DFT results

When Ag_5 on clean rutile TiO2(110) (unreacted with the surface) is calculated with r2SCAN+rVV10 (remark: this method missed its lab check; the heaped form may be barely stable, or a saddle; depends on the slab's thickness), the heaped or upright minus flat-lying energy difference is 0.57 eV.
When an O self-interstitial next to a W-on-Hf substitution in monoclinic hafnia (charge -1, spin 1/2, about C1 symmetry, nucleus: W with 8 O at 1.96 to 2.33 Å, part of the defect and with the most spin) is calculated with HSE06 (remark: transition-metal guests' couplings missed their lab check; much of the isotropic part may be the PAW potential's error; the PAW potential made test molecules' isotropic parts too large; the orbital term is left out, and may be large; the isotropic part lacks core polarization; in a test radical the isotropic part was over 25% off the all-electron value), the ¹⁸³W hyperfine tensor principal value of smallest magnitude is -98.0 MHz, the tungsten-183 principal hyperfine parameter (middle by magnitude) is -183 MHz and the ¹⁸³W hyperfine coupling Azz (principal component with the largest absolute value) is -204 MHz.
We ran r2SCAN on a substitutional Se atom next to a substitutional B atom in Si (silicon) (net spin 0 μB at charge +1 and 1 μB at charge 0) (remark: this method missed its lab check) and found that its (0/1+) level relative to the valence band maximum is 0.54 eV and its (0/1+) level's depth below the conduction band minimum is 0.24 eV.
When the gas-phase reaction HfCl3F + HCl → HfCl4 + HF is calculated with ωB97X-D3(BJ), the R_Hf–F (reacting bond in reactant 1) is 1.89 Å, the Mayer bond order of the reacting Hf-F bond in the first reactant is 1.05, the q_Hirshfeld(Hf) in the first reactant is 0.76 e, the length of the reacting H–Cl bond in the second reactant is 1.28 Å and the H–Cl Mayer bond order in the second reactant (reacting bond) is 0.99.
When diffusion of the interstitial H along the (103)[010] symmetric tilt grain boundary in C11b WSi2 is calculated with r2SCAN (remark: not checked against measurements), the energy of the defect at the boundary minus that of the same defect in bulk WSi2 is -0.07 eV.
When wz-BeO with a cation-site Mg concentration of 16.7% (stress-free, one quasi-random Be40Mg8O48 cell, uniform polarization reversal through the layered hexagonal structure) is calculated with r2SCAN, the Ps = ΔP/2 along the c axis is 111.2 μC cm⁻².
We ran r2SCAN on the recoil ejection of O from the surface of Ir(111), with a quarter layer of O in fcc hollows (2×2) (kick along the outward normal to the O atom, which has 3 O-Ir bonds to the surface and is outermost, 1.02 nm² cell at 0 K) (remark: this method missed its lab check on differences between elements' cohesive energies) and found that its ΔE for removal of neutral O to infinity (all atoms frozen) is 4.79 eV.
We ran r2SCAN on an O atom (neighbours Ga at 1.81 Å (which has 4 O), Ga at 1.83 Å (4 O), Ga at 1.90 Å (3 O); 3.01 Å from the defect) at an O vacancy with one H 2.6 Å away (charge -1; as H on metal; the missing O was bonded to 4 Ga; the metals nearest to the vacant site are Ga at 1.5 Å, Ga at 1.8 Å, Ga at 2.3 Å, Ga at 2.3 Å and Ga at 3.3 Å) in amorphous Ga2O3 (remark: not checked against measurements; a learned potential made the glass; metals trap two of the electrons; without the cell's charged background, about 0.2 eV higher per unit of positive charge; with the core hole its sign may differ) and found that its initial-state O 1s core-level binding energy shift relative to the O average in the defect-free film is -0.23 eV and its initial-state O 1s core-level shift (CLS) from the same atom's binding energy in the pristine structure is -0.65 eV.
We ran transition-state theory on ωB97M-V//r2SCAN+rVV10 on the ligand transfer F* + Al(CH3)3 → CH3* + AlF(CH3)2, which hands CH3 to a top Hf atom (originally bonded to 6 F) on amorphous HfOF2 (1.39 nm² cell) (remark: r2SCAN+rVV10 missed its lab check on barriers; a higher saddle may lie on the way; one site of one small amorphous model; the barrier may be largely the molecule's release from another site; the products lie above the transition state) and found that its base-10 logarithm of the forward rate constant in s⁻¹ at 150 °C, with the adsorbed state as the initial state is 6.5, its base-10 logarithm of the forward rate constant in s⁻¹ at 250 °C, with the adsorbed state as the initial state is 7.6 and its base-10 logarithm of the forward rate constant in s⁻¹ at 350 °C, with the adsorbed state as the initial state is 8.4.
We ran r2SCAN on cleavage through a sheet of C on Si sites in the (111) plane of CoSi2 (Fm-3m) (fluorite-type structure, 2.05 C per nm² or 1 per 4 primitive cells of the plane, neutral cell, cut between atomic planes 1.53 Å apart, with Si outermost on both sides) (remark: not checked against measurements; r2SCAN probably overstates the clean faces' magnetism) and found that its change in relaxed ideal work of fracture per C atom (energy at the new surface minus that in the bulk, negative if embrittling) is -0.83 eV, its change in relaxed work of separation ΔW_sep/W_sep,0 relative to the pure crystal is -8.1 % and its energy per unit cross-sectional area to cleave into two relaxed surfaces is 3.09 J m-2.
When an N atom (in BClH3N2; bonded to H, B and N) of the adsorbed product of the step N-BCl2* + N2H4 → N-BCl(NHNH2)* + HCl (earlier: BCl3 binds at N-H and loses Cl as HCl) on β-Si3N4(0001) (6.0 NH2/nm², 6.0 NH/nm²) (coverage 0.67 per nm²) is calculated with r2SCAN ΔSCF on r2SCAN+rVV10 geometries (remark: not checked against measurements; the product may have lower forms), the chemical shift ΔEb of the nitrogen 1s binding energy relative to nitrogen bonded to 2 hydrogen atoms and to nitrogen in N2H4 vapour is -2.52 eV, the ΔBE_initial-state(N 1s) vs. N bonded to 2 H and N in N2H4(g) is -0.57 eV and the core-hole screening contribution to the N 1s binding energy shift with respect to N bound to 2 H and another N in gaseous N2H4 is -1.95 eV.
We ran harmonic transition-state theory on RPBE//rev-vdW-DF2 on CH3OH* dissociation into CH3* and OH* on Rh(211) with 9.4 preadsorbed CO per nm² (1.07 nm² cell) (remark: the reactant is unbound in this method, so this means little) and found that its base-10 logarithm of the forward reaction rate constant in s⁻¹ at 200 °C is -11.0, its base-10 logarithm of the forward reaction rate constant in s⁻¹ at 300 °C is -6.9 and its base-10 logarithm of the forward reaction rate constant in s⁻¹ at 400 °C is -4.0.
We ran PBEsol on the band of the O-H stretch of weakly hydrogen-bonded OH bonded to three La (one mode per cell) at the reacting site after the step O-H* + SiMe3(NMe2) → O-SiMe3* + HNMe2 on hydroxylated h-La2O3(0001) (10.0 OH nm⁻²) (1.2 nm² cell) (remark: not checked against measurements; one of several forms of this termination; the product may have lower forms) and found that its IR intensity per cell from the dynamic dipole normal to the surface is 38 km/mol.
We ran PBEsol at r2SCAN's lattice on P on Si's site next to a vacancy of Zr in ZrSiO4 (I41/amd) (charge -1, C1 symmetry, local vibrational mode: the highest of 3 found about its light atoms, mainly a stretch of O-P) (remark: its lab check passed, but had no case like this) and found that its harmonic frequency is 1157 cm⁻¹.
We ran r2SCAN on a Zn atom (bonded to 4 O; to 5 O without the defect; 3.60 Å from the defect) at an O vacancy with one H 2.0 Å away (charge -1; as H on metal; the missing O was bonded to 3 Ga; the metals nearest to the vacant site are Ga at 1.2 Å, Ga at 1.5 Å, Ga at 2.9 Å, Ga at 3.3 Å and Ga at 3.5 Å) in a-Ga-Zn-O (cation ratio Ga:Zn = 5:1) (remark: not checked against measurements; a learned potential made the glass; metals trap two of the electrons; includes a lasting rearrangement of the glass; without the cell's charged background, about 0.2 eV higher per unit of positive charge; with the core hole its sign may differ) and found that its initial-state Zn 1s core-level binding energy shift relative to the Zn average in the defect-free film is 0.38 eV and its initial-state Zn 1s core-level shift (CLS) from the same atom's binding energy in the pristine structure is 0.32 eV.
When an added fluorine atom in amorphous Ta4N (in one cell, at the highest saddle of the easiest endless path, with nearby atoms Ta 2.15, Ta 2.17, Ta 2.23, Ta 2.30 Å away) is calculated with r2SCAN (remark: a learned potential made the glass), the Bader charge QB of fluorine is -0.87 e, the approximate V̄_F per atom is 9.3 Å3 and the max. displacement u_max of the host atoms (reached by Ta) is 0.53 Å.
When Mg_Ga near the a-Al2O3/a-InGaZnO4 interface (0.2 Å into the amorphous InGaZnO4 from interface 2, at a site bonded to 5 O, Fermi level at the VBM of amorphous InGaZnO4, against hcp Mg and α-Ga) is calculated with r2SCAN (remark: one site in one model; not checked against measurements), the formation energy (q = +1) is -1.46 eV, the formation energy (q = 0) is -0.74 eV and the formation energy (q = -1) is 0.07 eV.
We ran PBEsol on HSE06 geometries on a Bi-on-Al substitution in corundum (aluminum oxide) (charge +1, spin 1/2, about C3 symmetry, nucleus: Al with 6 O at 1.84 to 1.98 Å, 3.23 Å from the atom with the most spin, mean of 3 alike) (remark: the isotropic part lacks core polarization) and found that its isotropic hyperfine parameter a for ²⁷Al is -3.99 MHz and its ²⁷Al anisotropic hyperfine constant b (A∥ = a + 2b) is 0.43 MHz.
We ran DD-PBE0 on chlorine substituting for oxygen in amorphous indium gallium oxide with In:Ga = 1:5 (Fermi level at the conduction band minimum, against ½Cl2 and ½O2) (remark: a learned potential made the glass; not checked against measurements; some of its traps are shallow in r2SCAN, and may ionise in a larger cell) and found that its formation energy spread (1σ) over sites at charge -1 is 0.61 eV.
When Pt_i in amorphous Al2O3 (mean over cells' lowest sites) is calculated with PBEsol on r2SCAN geometries (remark: not checked against measurements; a learned potential made the glass; charge or spin leaves the guest in some cells; an electronic state is unsure; this method may prefer other sites; inside a band), the (3+/4+) level relative to the valence band maximum is -0.82 eV.
We ran LAK on r2SCAN geometries on a Ga atom (bonded to 5 O; 3.73 Å from the defect) at interstitial H (charge -1; as H on metal; nearest metals Ga at 1.6 Å, Ga at 2.5 Å, Zn at 2.6 Å, Ga at 2.9 Å and Ga at 3.1 Å) in amorphous Ga-Zn oxide (Ga:Zn = 2:1) (remark: such values missed their lab check; a learned potential made the glass; usually not the lowest form at this charge) and found that its ⁷¹Ga quadrupole coupling constant (C_Q) is -15.9 MHz.
We ran r2SCAN+rVV10//rev-vdW-DF2 on the elementary step AlH3* + NiCl2* → AlH3Cl* + NiCl* on Al-terminated Ni2Al3(10-11) (remark: this method puts whole depositions too far uphill) and found that its energy change of the surface reaction, each species adsorbed on its own is -0.05 eV.
When the band of the Si-O stretch of O bonded to Hf and Si (mixed with the symmetric N-C stretch of CH3 bonded to N; Hf-O stretch of O bonded to Hf and Si; one mode per cell) at the reacting site after the step O-H* + Hf(NMe2)4 → O-Hf(NMe2)3* + HNMe2 on Si0.5Ge0.5(100) decorated with OH on each dimer's Si atom and H on its Ge atom, zigzag along the row (1.2 nm² cell) is calculated with PBEsol (remark: one random arrangement of the alloy; the product may have lower forms), the average length of the stretching bonds is 1.633 Å.
We ran PBEsol + SOC + Landauer transport on N at the Σ3 (112)[1-10] symmetric tilt grain boundary (coherent twin) in bcc W (interstitial, 1.36 solute atoms per nm²) (remark: the same calculation in r2SCAN missed its lab check on pure metals' clean boundaries; the functionals differ widely on the added resistance; may not be converged) and found that its added area-specific resistance vs. the undoped boundary is -0.010 fΩ m², its resistance–area product (RA) is 1.18 fΩ m², its mean electron reflectance is 48.0 % and its ballistic Landauer conductance per unit area is 0.4063 ×10¹⁵ S/m².